Relaxed structures from a DFT study of interstitial H near the interface of SiO2 on Si0.75Ge0.25(110) strained to Si

They can include metastable forms and reference structures, such as a clean host or a free molecule. Learned potentials proposed many of the starting structures, and made any amorphous part.

A periodic cell (Ge24H7O73Si128, charge +1), relaxed in r2SCAN:
232
Lattice="10.8886 0 0 0 11.5491 0 -0.1192 0.8476 31.2664" pbc="T T T"
Si 1.515 4.102 0.543
Si 1.495 0.326 0.608
Si 7.933 2.161 0.63
Si 7.968 6.079 0.629
Si 1.466 7.903 0.644
Si 2.867 6.042 0.67
Si 2.727 9.885 0.693
Si 6.635 0.214 0.847
Si 2.901 2.205 0.766
Si 6.684 4.136 0.83
Si 6.717 8.039 0.834
Si 8.08 9.938 0.798
Si 9.497 2.203 2.447
Si 0.019 4.121 2.446
Si 0.005 0.304 2.495
Si 9.498 6.025 2.459
Ge 0.017 7.951 2.562
Si 9.544 9.925 2.613
Si 4.032 6.051 2.701
Si 3.988 9.906 2.683
Si 5.347 0.247 2.774
Si 4.047 2.182 2.78
Ge 5.401 4.123 2.802
Ge 5.397 7.998 2.784
Si 1.238 0.27 4.53
Si 8.158 2.192 4.453
Si 1.285 4.158 4.477
Si 8.198 6.043 4.483
Si 6.784 0.288 4.606
Ge 2.611 2.198 4.634
Si 6.856 4.128 4.649
Si 2.665 6.046 4.586
Si 1.298 7.942 4.6
Ge 2.641 9.9 4.622
Ge 8.183 9.903 4.59
Si 6.825 7.946 4.66
Si 10.847 0.243 6.495
Si 5.452 0.255 6.546
Ge 9.463 2.167 6.466
Si 5.466 4.141 6.545
Ge 10.863 4.147 6.477
Si 4.08 6.04 6.481
Si 9.493 6.085 6.454
Si 10.857 7.977 6.537
Si 4.077 9.896 6.548
Ge 4.073 2.205 6.578
Si 5.43 7.97 6.556
Si 9.509 9.888 6.567
Ge 2.709 6.046 8.44
Ge 8.116 6.06 8.409
Ge 1.34 0.266 8.456
Si 6.784 0.262 8.475
Si 2.697 2.217 8.517
Si 8.119 2.185 8.451
Si 1.329 4.102 8.459
Si 6.771 4.098 8.483
Si 1.332 7.992 8.463
Si 6.744 8.004 8.51
Si 2.73 9.871 8.484
Si 8.139 9.896 8.482
Si 9.478 2.182 10.378
Si -0.023 4.08 10.384
Si 4.076 6.08 10.385
Ge 9.536 6.058 10.382
Si 0.008 8.016 10.416
Si 9.507 9.898 10.397
Si -0.041 11.818 10.422
Ge 5.396 11.809 10.429
Si 4.006 2.198 10.452
Ge 5.412 4.119 10.452
Si 5.422 7.986 10.463
Si 4.025 9.859 10.453
Si 8.116 2.182 12.304
Si 1.305 4.092 12.326
Ge 2.654 6.061 12.282
Si 1.334 11.805 12.346
Si 2.672 2.184 12.38
Si 6.775 4.091 12.414
Ge 8.127 6.051 12.369
Si 1.299 8.022 12.394
Si 6.742 7.991 12.419
Si 2.7 9.901 12.406
Ge 8.159 9.897 12.371
Si 6.763 11.825 12.385
Ge 9.486 2.196 14.242
Ge 4.119 6.069 14.231
Si 4.051 2.165 14.29
Si -0.038 4.133 14.25
Si 5.421 4.06 14.345
Si 9.509 6.059 14.301
Si -0.041 7.975 14.343
Ge 0.012 11.779 14.34
Si 5.421 11.824 14.317
Si 5.426 8.043 14.383
Si 4.028 9.921 14.376
Si 9.477 9.868 14.366
Si 2.526 6.045 15.958
Si 1.392 4.043 16.114
Si 2.782 2.161 16.249
Ge 8.075 6.049 16.206
Ge 8.202 2.196 16.288
Si 6.726 4.094 16.305
Si 8.081 9.915 16.26
Si 1.353 11.841 16.328
Si 6.752 11.832 16.255
Ge 1.266 8.022 16.395
Si 6.7 8.02 16.377
Si 2.73 9.93 16.376
H 3.549 5.654 17.13
Si 0.194 4.199 18.071
Si 9.499 5.92 18.07
Si 4.077 2.16 18.232
Si 9.707 2.301 18.18
Si 9.401 9.971 18.178
Si 5.462 11.805 18.219
Si 5.505 4.008 18.343
Si 10.635 7.96 18.294
Si -0.012 11.788 18.26
Si 5.346 8.024 18.382
Si 3.998 9.996 18.396
Si 4.257 5.984 18.511
O 8.564 5.45 19.35
H 3.153 2.136 19.404
O 8.721 2.697 19.437
O 1.087 4.353 19.466
O 6.44 11.764 19.541
O 3.087 6.042 19.615
O 8.518 10.127 19.564
O 0.865 11.559 19.632
O 6.447 3.937 19.69
O 6.156 7.724 19.809
O 3.141 10.276 19.78
Si 8.034 4.056 19.993
Si 1.894 5.337 20.471
Si 7.434 10.899 20.48
Si 0.269 7.93 20.573
Si 1.784 10.647 20.61
O 0.974 6.532 21.037
O 1.106 9.24 21.024
H 9.836 7.991 21.221
O 6.651 9.762 21.323
Si 6.142 8.229 21.354
O 8.394 4.109 21.532
O 8.107 11.932 21.517
O 2.518 4.505 21.682
O 4.651 8.222 21.997
O 1.976 11.479 21.963
O 7.029 7.243 22.298
O 3.135 2.107 22.597
O 4.976 4.008 22.582
Si 3.386 3.694 22.761
Si 7.732 0.869 23.019
O 6.635 2.046 23.009
Si 8.786 4.625 22.995
O 9.223 6.193 23.03
Si 2.116 0.992 23.178
O 10.03 3.767 23.529
Si 8.132 7.301 23.508
Si 6.112 3.445 23.613
Si 4.463 8.351 23.611
O 0.748 1.713 23.652
O 8.442 8.895 23.679
O 9.07 1.321 23.768
O 7.399 4.408 23.824
O 7.057 11.195 23.795
O 3.217 9.29 23.972
Si 10.255 2.313 24.212
O 4.144 6.874 24.216
O 5.841 8.952 24.229
O 2.957 4.067 24.282
Si 7.247 9.741 24.426
O 2.715 11.781 24.476
O 0.797 10.096 24.808
H 0.352 9.252 24.913
Si 2.395 10.268 24.975
O 5.367 3.298 25.051
O 7.842 6.863 25.058
Si 3.919 3.816 25.577
O 10.155 2.525 25.819
Si 3.635 6.715 25.754
O 2.032 6.979 25.851
O 7.59 9.943 25.99
O 10.312 7.162 26.111
O 9.093 4.885 26.331
O 4.025 5.252 26.323
Si 8.834 6.481 26.29
H 6.683 0.734 26.499
O 3.283 2.695 26.529
O 2.86 10.011 26.507
O 4.405 7.867 26.573
Si 0.825 7.04 26.926
Si 9.478 3.444 26.969
Si 6.767 10.917 27.012
O 5.298 10.309 27.195
Si 4.079 9.285 27.287
O 8.134 2.806 27.62
O 8.165 7.044 27.643
O 1.381 1.317 27.783
O 0.898 5.755 27.873
O 1.014 8.31 27.891
Si 2.659 2.285 27.951
O 10.479 3.596 28.233
O 7.476 10.898 28.464
O 9.869 12.042 28.543
O 2.184 3.632 28.724
O 9.684 9.441 28.705
O 3.743 1.483 28.849
Si 0.805 4.471 28.827
O 3.856 8.884 28.842
O 7.384 4.959 28.922
Si 7.456 3.359 28.986
Si 7.438 6.557 28.994
Si 0.544 12.135 28.953
O 5.933 2.844 29.069
O 5.934 7.159 29.076
Si 0.358 9.193 29.057
O 1.116 10.625 29.124
Si 8.939 10.828 29.095
Si 4.773 7.992 29.845
Si 4.808 2.066 29.916
O 8.31 2.914 30.304
O 8.328 6.984 30.294
O 0.666 1.345 30.383
O 0.561 4.888 30.371
O 0.476 8.521 30.521
O 3.792 6.98 30.647
O 8.881 10.917 30.704
O 5.526 0.906 30.782
H 3.559 10.748 30.825
O 4.008 3.055 30.917
O 5.514 9.008 30.859
H 5.587 5.032 30.983

A periodic cell (Ge24H7O73Si128, charge +1), relaxed in r2SCAN:
232
Lattice="10.8886 0 0 0 11.5491 0 -0.1192 0.8476 31.2664" pbc="T T T"
Si 1.503 4.075 0.546
Si 1.502 0.322 0.6
Si 7.937 2.158 0.63
Si 1.472 7.895 0.628
Si 2.857 6.02 0.666
Si 7.967 6.075 0.66
Si 2.731 9.88 0.678
Si 6.638 0.213 0.842
Si 2.906 2.198 0.774
Si 6.687 4.13 0.838
Si 6.721 8.04 0.84
Si 8.088 9.939 0.797
Si 9.502 2.205 2.443
Si 0.021 4.122 2.448
Si 0.011 0.309 2.483
Si 9.509 6.032 2.465
Ge 0.026 7.959 2.549
Si 9.551 9.931 2.608
Si 4.029 6.052 2.694
Si 3.99 9.912 2.669
Si 5.355 0.248 2.769
Si 4.058 2.182 2.78
Ge 5.4 4.128 2.802
Ge 5.392 8.003 2.776
Si 8.164 2.205 4.444
Si 1.245 0.284 4.515
Si 1.294 4.169 4.468
Si 8.206 6.057 4.476
Si 6.795 0.299 4.596
Ge 2.618 2.21 4.627
Si 6.865 4.142 4.639
Si 2.67 6.06 4.579
Si 1.307 7.958 4.585
Si 6.832 7.96 4.641
Ge 2.647 9.916 4.607
Ge 8.192 9.915 4.579
Si 9.506 6.107 6.438
Si 5.464 0.278 6.532
Si 10.855 0.267 6.476
Ge 9.472 2.19 6.453
Ge -0.017 4.168 6.461
Si 5.477 4.164 6.53
Si 4.091 6.062 6.466
Si -0.02 8 6.521
Si 5.437 7.994 6.527
Si 4.089 9.921 6.525
Si 9.521 9.911 6.549
Ge 4.088 2.228 6.562
Ge 1.355 0.301 8.429
Si 8.13 2.218 8.438
Si 1.345 4.131 8.433
Ge 2.722 6.075 8.421
Ge 8.13 6.091 8.386
Si 1.349 8.024 8.44
Si 6.798 0.295 8.458
Si 2.714 2.249 8.496
Si 6.784 4.131 8.465
Si 6.76 8.037 8.467
Si 2.741 9.905 8.456
Si 8.153 9.929 8.458
Ge 9.562 6.096 10.347
Si -0.023 0.315 10.391
Ge 5.412 0.304 10.409
Si 4.022 2.241 10.431
Si 9.495 2.225 10.361
Si -0.003 4.118 10.354
Ge 5.428 4.16 10.43
Si 4.087 6.119 10.365
Si 5.428 8.027 10.4
Si 0.028 8.057 10.391
Si 4.04 9.906 10.418
Si 9.532 9.943 10.362
Si 8.14 2.232 12.294
Si 1.323 4.143 12.291
Ge 2.675 6.107 12.268
Ge 8.151 6.092 12.323
Si 6.779 8.039 12.318
Ge 8.184 9.953 12.325
Si 1.349 11.868 12.314
Si 2.694 2.239 12.36
Si 6.795 4.139 12.388
Si 1.319 8.069 12.366
Si 2.709 9.957 12.362
Si 6.786 11.878 12.361
Ge 9.497 2.279 14.25
Si -0.004 4.198 14.222
Ge 4.12 6.118 14.217
Si 5.429 8.091 14.224
Si 4.076 2.232 14.27
Si 5.447 4.129 14.315
Si 9.53 6.121 14.252
Si -0.019 8.03 14.313
Si 9.509 9.931 14.31
Si 4.062 9.989 14.309
Ge 0.027 11.853 14.306
Si 5.449 11.898 14.296
Si 1.454 4.124 16.053
Si 2.694 6.072 16.084
Si 2.813 2.223 16.235
Ge 8.099 6.105 16.158
Si 6.746 8.112 16.182
Si 8.11 10.017 16.193
Si 6.778 11.928 16.245
Ge 8.226 2.306 16.321
Si 6.716 4.189 16.293
Ge 1.301 8.002 16.336
Si 2.704 9.95 16.265
Si 1.381 11.904 16.287
H 3.598 5.912 17.271
Si 5.064 8.207 17.8
Si 0.289 4.28 18.019
Si 9.535 5.96 18.021
Si 9.436 9.992 18.107
Si 4.105 2.333 18.229
Si 9.803 2.371 18.186
Si 10.677 7.997 18.24
Si 0.016 11.824 18.217
Si 5.461 11.933 18.198
Si 3.939 10.172 18.294
Si 5.547 4.195 18.372
Si 4.748 6.313 19.112
O 1.269 4.512 19.34
O 8.594 5.459 19.285
H 3.171 2.244 19.39
O 8.924 2.73 19.53
O 8.529 10.113 19.47
O 6.352 11.635 19.545
O 6.567 3.807 19.612
O 0.869 11.607 19.609
O 3.119 10.293 19.71
O 3.274 6.204 19.775
Si 8.116 4.066 19.976
O 5.821 6.93 20.199
Si 2.014 5.438 20.449
Si 7.355 10.693 20.405
Si 0.278 7.954 20.531
Si 1.778 10.676 20.577
O 1.014 6.577 21
O 1.086 9.281 20.99
O 6.622 9.372 21.003
H 9.84 7.98 21.177
O 8.375 4.229 21.524
Si 5.997 7.945 21.451
O 7.966 11.666 21.53
O 2.518 4.522 21.665
O 2.003 11.482 21.941
O 4.553 8.259 22.108
O 6.881 7.134 22.535
O 3.107 2.119 22.603
O 4.973 3.995 22.554
Si 3.377 3.706 22.748
O 6.622 2.01 22.913
Si 7.668 0.784 22.976
Si 8.77 4.631 23.015
O 9.189 6.203 23.129
Si 2.103 0.986 23.172
O 10.006 3.732 23.501
O 9.044 1.264 23.644
O 0.713 1.674 23.633
Si 6.106 3.394 23.57
Si 8.068 7.27 23.631
Si 4.382 8.363 23.716
O 8.338 8.876 23.738
O 7.393 4.341 23.837
O 6.968 11.188 23.847
O 3.1 9.252 24.068
Si 10.202 2.261 24.16
O 2.969 4.083 24.276
O 4.118 6.862 24.278
O 5.739 8.991 24.352
Si 7.168 9.741 24.499
O 2.698 11.777 24.476
O 0.736 10.173 24.937
O 5.356 3.219 25.004
Si 2.343 10.298 25.049
H 0.269 9.351 25.104
O 7.795 6.837 25.172
Si 3.934 3.782 25.558
O 10.061 2.457 25.77
Si 3.625 6.663 25.812
O 2.018 6.868 25.912
O 7.564 9.967 26.045
O 10.304 7.146 26.125
O 9.107 4.856 26.35
O 4.075 5.2 26.338
Si 8.841 6.451 26.35
O 3.284 2.663 26.505
H 6.591 0.733 26.563
O 4.345 7.842 26.636
O 2.857 10.049 26.569
Si 9.46 3.392 26.951
Si 0.803 7.01 26.961
Si 6.73 10.921 27.079
Si 4.044 9.268 27.345
O 5.293 10.258 27.292
O 8.114 2.788 27.624
O 8.215 7.03 27.71
O 1.388 1.303 27.767
Si 2.661 2.278 27.933
O 1.011 8.317 27.875
O 0.803 5.767 27.962
O 10.494 3.521 28.193
O 7.472 10.927 28.513
O 9.875 12.047 28.545
O 2.183 3.637 28.685
O 9.682 9.448 28.701
O 3.739 1.484 28.846
Si 0.777 4.424 28.834
O 7.383 4.948 28.938
O 3.814 8.854 28.896
Si 0.552 12.134 28.946
Si 7.45 3.349 28.992
Si 7.445 6.545 29.033
Si 0.356 9.192 29.049
O 5.926 2.842 29.073
O 5.941 7.155 29.09
O 1.115 10.623 29.125
Si 8.948 10.836 29.108
Si 4.799 2.066 29.916
Si 4.771 7.971 29.868
O 8.312 2.902 30.304
O 8.334 6.97 30.33
O 0.686 1.353 30.369
O 0.529 4.79 30.391
O 0.477 8.512 30.509
O 3.812 6.937 30.669
O 8.914 10.916 30.719
O 5.517 0.907 30.785
H 3.564 10.752 30.812
O 4 3.061 30.911
O 5.513 8.998 30.869
H 5.599 5.032 30.983

A periodic cell (Ge24H7O73Si128, charge +1), relaxed in r2SCAN:
232
Lattice="10.8886 0 0 0 11.5491 0 -0.1192 0.8476 31.2664" pbc="T T T"
Si 1.511 4.101 0.538
Si 1.492 0.327 0.604
Si 7.929 2.163 0.625
Si 7.963 6.081 0.624
Si 1.462 7.904 0.637
Si 2.863 6.042 0.665
Si 2.724 9.885 0.69
Si 6.63 0.217 0.846
Si 2.899 2.206 0.764
Si 6.679 4.138 0.826
Si 6.711 8.041 0.83
Si 8.076 9.94 0.793
Si 9.492 2.205 2.444
Si 0.016 4.122 2.445
Si 0.002 0.304 2.492
Si 9.492 6.028 2.456
Ge 0.013 7.953 2.557
Si 9.538 9.927 2.61
Si 4.025 6.053 2.7
Si 3.982 9.908 2.682
Si 5.343 0.248 2.775
Si 4.041 2.184 2.781
Ge 5.397 4.125 2.798
Ge 5.393 7.998 2.783
Si 8.154 2.193 4.449
Si 1.231 0.272 4.53
Si 1.276 4.163 4.478
Si 8.195 6.043 4.482
Si 6.779 0.29 4.607
Ge 2.604 2.199 4.636
Si 6.85 4.131 4.646
Si 2.661 6.048 4.588
Si 1.29 7.945 4.597
Ge 2.637 9.9 4.624
Ge 8.18 9.903 4.59
Si 6.818 7.948 4.661
Si 10.841 0.241 6.497
Si 5.447 0.255 6.547
Ge 9.456 2.17 6.463
Si 5.46 4.142 6.539
Ge 10.859 4.147 6.484
Si 4.071 6.043 6.488
Si 9.485 6.09 6.456
Si 10.855 7.977 6.538
Ge 4.065 2.208 6.579
Si 5.426 7.968 6.559
Si 4.072 9.898 6.551
Si 9.501 9.888 6.57
Si 8.114 2.186 8.45
Ge 8.111 6.06 8.414
Ge 1.337 0.263 8.456
Si 6.776 0.266 8.477
Si 2.693 2.213 8.522
Si 1.325 4.106 8.47
Si 6.761 4.103 8.479
Ge 2.71 6.045 8.456
Si 1.325 7.993 8.468
Si 6.731 8.01 8.519
Si 2.728 9.867 8.49
Si 8.132 9.896 8.487
Si 9.484 2.178 10.368
Si -0.023 4.077 10.398
Ge 5.402 4.118 10.442
Si 4.062 6.087 10.414
Ge 9.53 6.057 10.387
Si -0.003 8.016 10.418
Si 9.494 9.898 10.406
Si -0.04 11.808 10.427
Ge 5.399 11.805 10.439
Si 4.002 2.196 10.459
Si 5.413 7.986 10.479
Si 4.009 9.87 10.468
Si 8.129 2.173 12.293
Si 1.309 4.102 12.339
Ge 2.65 6.071 12.324
Si 2.671 2.187 12.389
Si 6.778 4.077 12.392
Ge 8.124 6.041 12.373
Si 1.282 8.029 12.395
Si 6.731 7.984 12.434
Si 2.687 9.897 12.432
Ge 8.157 9.884 12.388
Si 1.317 11.824 12.363
Si 6.764 11.823 12.401
Ge 9.483 2.255 14.242
Si 4.033 2.147 14.309
Si 5.395 4.039 14.28
Si 0.021 4.152 14.298
Ge 4.07 6.042 14.286
Si 9.533 6.058 14.284
Si 5.399 11.801 14.319
Si -0.016 7.968 14.366
Si 5.427 7.995 14.401
Si 4.022 9.887 14.397
Si 9.476 9.867 14.386
Ge 0 11.78 14.378
Si 1.446 4.09 16.18
Ge 8.146 6.105 16.203
Si 2.773 2.157 16.284
Ge 8.181 2.211 16.265
Si 6.487 4.38 16.35
Si 2.775 5.986 16.282
Si 8.083 9.948 16.269
Si 1.358 11.832 16.345
Si 6.715 11.863 16.258
Ge 1.315 7.931 16.386
Si 6.708 8.041 16.397
Si 2.706 9.889 16.383
H 5.49 5.594 16.481
Si 0.193 4.191 18.117
Si 9.511 5.919 18.093
Si 9.653 2.326 18.184
Si 9.409 9.958 18.182
Si 5.442 11.75 18.233
Si 4.071 2.103 18.266
Si 4.035 5.952 18.282
Si 10.667 7.956 18.28
Si -0.028 11.79 18.263
Si 5.317 7.902 18.381
Si 3.992 9.925 18.39
Si 5.387 4.028 18.453
O 8.496 5.461 19.315
H 3.123 2.046 19.419
O 8.602 2.71 19.389
O 1.055 4.326 19.528
O 6.443 11.712 19.535
O 3.011 6.093 19.567
O 8.534 10.093 19.573
O 0.85 11.579 19.637
O 6.363 3.996 19.778
O 6.132 7.68 19.811
O 3.112 10.246 19.757
Si 7.967 4.081 19.989
Si 1.884 5.369 20.469
Si 7.437 10.857 20.482
Si 0.252 7.937 20.573
Si 1.774 10.647 20.6
O 1.07 9.259 21.034
O 0.937 6.539 21.059
H 9.805 8.002 21.194
Si 6.126 8.191 21.346
O 6.66 9.72 21.325
O 8.429 4.113 21.505
O 8.102 11.905 21.511
O 2.541 4.557 21.684
O 1.994 11.482 21.949
O 4.639 8.216 21.998
O 7.007 7.214 22.307
O 3.119 2.13 22.577
O 4.98 4.01 22.583
Si 3.386 3.716 22.751
Si 7.728 0.858 23.007
O 6.629 2.035 22.993
Si 8.797 4.62 22.977
O 9.223 6.19 23.03
Si 2.121 0.999 23.162
O 10.039 3.763 23.521
Si 8.12 7.286 23.504
O 0.745 1.699 23.648
Si 6.116 3.436 23.603
Si 4.455 8.347 23.608
O 8.429 8.88 23.675
O 9.065 1.32 23.753
O 7.411 4.391 23.803
O 7.055 11.189 23.794
O 3.207 9.285 23.971
Si 10.254 2.306 24.2
O 4.139 6.872 24.218
O 5.828 8.951 24.234
O 2.964 4.07 24.281
Si 7.239 9.732 24.42
O 2.731 11.789 24.459
O 0.798 10.118 24.809
H 0.359 9.267 24.859
O 5.379 3.294 25.048
Si 2.399 10.281 24.965
O 7.833 6.85 25.057
Si 3.929 3.815 25.57
O 10.148 2.517 25.81
Si 3.633 6.71 25.754
O 2.028 6.965 25.853
O 7.587 9.936 25.985
O 10.306 7.16 26.11
O 9.091 4.88 26.332
O 4.033 5.249 26.324
Si 8.829 6.477 26.285
H 6.678 0.729 26.489
O 3.293 2.695 26.528
O 2.864 10.024 26.5
O 4.394 7.864 26.577
Si 0.82 7.04 26.922
Si 9.476 3.437 26.96
Si 6.766 10.913 27.004
O 5.301 10.303 27.203
Si 4.074 9.287 27.282
O 8.133 2.804 27.619
O 8.162 7.041 27.64
O 1.383 1.32 27.78
Si 2.661 2.29 27.945
O 0.885 5.764 27.886
O 1.013 8.315 27.882
O 10.48 3.589 28.225
O 7.477 10.903 28.457
O 9.87 12.046 28.542
O 2.184 3.636 28.718
O 9.683 9.444 28.704
Si 0.801 4.469 28.822
O 3.848 8.888 28.84
O 3.738 1.486 28.852
O 7.381 4.959 28.927
Si 0.545 12.138 28.948
Si 7.455 3.36 28.983
Si 7.435 6.558 28.99
Si 0.358 9.195 29.049
O 5.933 2.843 29.071
O 5.93 7.16 29.075
O 1.116 10.628 29.124
Si 8.938 10.832 29.089
Si 4.767 7.996 29.838
Si 4.805 2.067 29.914
O 8.309 2.914 30.303
O 8.323 6.988 30.292
O 0.667 1.347 30.38
O 0.554 4.875 30.371
O 0.477 8.522 30.514
O 3.789 6.982 30.646
O 8.876 10.922 30.7
O 5.519 0.906 30.783
H 3.56 10.751 30.826
O 4.009 3.057 30.92
O 5.507 9.01 30.858
H 5.581 5.033 30.98

A periodic cell (Ge24H7O73Si128, charge +1), relaxed in r2SCAN:
232
Lattice="10.8886 0 0 0 11.5491 0 -0.1192 0.8476 31.2664" pbc="T T T"
Si 1.506 4.098 0.546
Si 1.491 0.329 0.609
Si 7.928 2.163 0.624
Si 7.962 6.079 0.637
Si 1.46 7.905 0.643
Si 2.856 6.041 0.674
Si 2.721 9.887 0.691
Si 6.63 0.216 0.842
Si 2.899 2.207 0.766
Si 6.678 4.136 0.831
Si 6.714 8.04 0.841
Si 8.076 9.94 0.8
Si 9.491 2.204 2.444
Si 0.001 0.307 2.494
Si 0.014 4.121 2.45
Si 9.495 6.026 2.46
Ge 0.012 7.954 2.561
Si 9.539 9.928 2.615
Si 4.025 6.051 2.705
Si 3.983 9.908 2.68
Si 5.344 0.248 2.772
Si 4.044 2.182 2.781
Ge 5.396 4.125 2.801
Ge 5.389 7.999 2.785
Si 8.154 2.194 4.45
Si 1.233 0.273 4.528
Si 1.281 4.159 4.478
Si 8.196 6.044 4.482
Si 6.781 0.29 4.604
Ge 2.607 2.199 4.633
Si 6.852 4.13 4.645
Si 2.659 6.048 4.59
Si 1.293 7.945 4.598
Ge 2.635 9.904 4.618
Ge 8.18 9.905 4.59
Si 6.822 7.947 4.655
Si 10.843 0.246 6.492
Si 5.448 0.258 6.542
Ge 9.459 2.17 6.463
Si 5.461 4.144 6.537
Ge 10.861 4.149 6.479
Si 4.074 6.042 6.485
Si 9.493 6.087 6.45
Si 5.423 7.972 6.544
Si 10.856 7.98 6.536
Si 4.073 9.9 6.541
Ge 4.069 2.208 6.575
Si 9.507 9.89 6.566
Si 8.113 2.189 8.445
Ge 2.707 6.047 8.449
Ge 8.114 6.059 8.402
Ge 1.338 0.27 8.451
Si 6.781 0.266 8.469
Si 2.696 2.22 8.515
Si 1.327 4.104 8.461
Si 6.765 4.101 8.473
Si 1.332 7.995 8.461
Si 6.744 8.006 8.489
Si 2.729 9.876 8.478
Si 8.136 9.9 8.479
Si 9.472 2.186 10.371
Si -0.026 4.077 10.385
Ge 5.411 4.12 10.44
Si 4.067 6.077 10.403
Ge 9.539 6.059 10.371
Si 0.006 8.019 10.412
Si 5.411 7.986 10.429
Si 4.028 9.871 10.445
Si 9.509 9.903 10.391
Ge 5.4 11.819 10.426
Si 10.843 11.826 10.412
Si 4.002 2.202 10.451
Si 8.136 2.191 12.313
Si 1.291 4.083 12.333
Ge 2.633 6.049 12.299
Si 6.79 7.992 12.346
Si 1.319 11.823 12.341
Si 2.675 2.188 12.383
Si 6.776 4.087 12.395
Ge 8.145 6.03 12.366
Si 1.291 8.021 12.39
Si 2.673 9.913 12.375
Ge 8.171 9.922 12.373
Si 6.768 11.841 12.383
Si 5.21 8.03 14.059
Si 4.046 2.171 14.3
Ge 9.511 2.217 14.256
Si 0.009 4.147 14.299
Si 5.433 4.061 14.32
Ge 4.035 6.005 14.293
Si 9.539 6.067 14.29
Si 5.425 11.834 14.311
Si -0.022 7.982 14.353
Si 9.496 9.866 14.36
Si 3.97 9.979 14.361
Ge 0.019 11.787 14.35
H 5.758 8.03 15.595
Si 1.458 4.099 16.163
Ge 8.12 6.004 16.199
Si 2.782 2.168 16.268
Ge 8.198 2.196 16.281
Si 6.718 4.087 16.28
Si 2.726 6.043 16.268
Si 8.123 9.965 16.267
Si 1.355 11.849 16.346
Si 6.734 11.836 16.265
Ge 1.298 7.974 16.371
Si 2.712 9.915 16.394
Si 6.917 8.014 16.68
Si 0.206 4.188 18.095
Si 9.541 5.933 18.079
Si 4.105 2.178 18.23
Si 9.662 2.333 18.202
Si 4.037 5.988 18.209
Si 9.433 9.983 18.202
Si 5.454 11.802 18.237
Si 5.436 4.104 18.264
Si 10.671 7.978 18.271
Si -0.018 11.826 18.29
Si 4.011 9.978 18.408
Si 5.295 7.936 18.468
H 3.175 2.164 19.399
O 8.63 2.766 19.409
O 8.585 5.516 19.356
O 1.062 4.33 19.509
O 3.077 6.022 19.543
O 6.447 11.742 19.546
O 6.384 4.108 19.615
O 8.518 10.101 19.569
O 0.874 11.604 19.652
O 3.125 10.271 19.771
O 6.063 7.628 19.895
Si 7.963 4.142 19.965
Si 1.919 5.349 20.447
Si 7.43 10.867 20.488
Si 0.279 7.933 20.561
Si 1.783 10.661 20.614
O 1.005 6.55 21.024
O 1.075 9.267 21.02
H 9.838 7.968 21.195
O 6.646 9.722 21.316
Si 6.091 8.204 21.404
O 8.28 4.166 21.517
O 8.1 11.901 21.525
O 2.547 4.536 21.673
O 4.606 8.268 22.049
O 1.996 11.476 21.976
O 6.966 7.227 22.364
O 3.129 2.123 22.595
O 4.986 4.007 22.591
Si 3.392 3.711 22.754
Si 7.724 0.854 23.022
O 6.636 2.039 23.009
Si 8.747 4.629 22.977
O 9.192 6.194 23.044
Si 2.117 1.004 23.18
O 9.997 3.746 23.458
Si 8.101 7.296 23.537
O 0.738 1.719 23.637
Si 6.11 3.433 23.625
Si 4.431 8.373 23.661
O 8.412 8.891 23.697
O 9.066 1.296 23.771
O 7.034 11.191 23.8
O 7.397 4.39 23.859
O 3.179 9.299 24.031
Si 10.24 2.314 24.185
O 4.128 6.885 24.243
O 2.959 4.08 24.278
O 5.81 8.97 24.282
Si 7.227 9.745 24.449
O 2.707 11.805 24.491
O 0.772 10.146 24.865
H 0.321 9.306 24.973
Si 2.373 10.304 25.016
O 5.357 3.281 25.059
O 7.82 6.864 25.087
Si 3.911 3.816 25.575
O 10.145 2.552 25.79
Si 3.615 6.71 25.776
O 2.01 6.956 25.866
O 7.589 9.963 26.006
O 10.296 7.181 26.126
O 9.093 4.899 26.345
O 4.022 5.247 26.334
Si 8.823 6.492 26.308
H 6.651 0.74 26.522
O 3.264 2.698 26.525
O 2.849 10.05 26.547
O 4.363 7.869 26.604
Si 0.808 7.044 26.939
Si 9.473 3.449 26.959
Si 6.754 10.923 27.032
O 5.297 10.294 27.222
Si 4.059 9.293 27.313
O 8.129 2.812 27.613
O 8.158 7.055 27.661
O 1.372 1.321 27.787
Si 2.648 2.293 27.95
O 0.862 5.77 27.904
O 1.013 8.322 27.893
O 10.476 3.584 28.225
O 7.468 10.909 28.482
O 9.861 12.049 28.549
O 2.176 3.641 28.723
O 9.679 9.447 28.706
O 3.734 1.492 28.848
Si 0.789 4.468 28.833
O 7.376 4.961 28.925
O 3.839 8.893 28.87
Si 7.452 3.362 28.98
Si 7.428 6.56 29.005
Si 0.536 12.142 28.958
O 5.93 2.844 29.066
O 5.923 7.161 29.087
Si 0.353 9.199 29.059
O 1.107 10.633 29.136
Si 8.935 10.832 29.101
Si 4.802 2.071 29.913
Si 4.764 7.995 29.857
O 8.306 2.916 30.299
O 8.32 6.984 30.304
O 0.66 1.354 30.387
O 0.543 4.869 30.381
O 0.469 8.523 30.522
O 3.788 6.976 30.66
O 8.885 10.916 30.712
O 5.517 0.908 30.78
H 3.555 10.752 30.825
O 4.005 3.06 30.917
O 5.508 9.01 30.87
H 5.583 5.037 30.982
